DFT results

r2SCAN run on actinium manganese sulfide (Ac2Mn2S5) (C2/m) finished: sizes of spin moments (with spin-orbit coupling, Mn) = 4.13 μB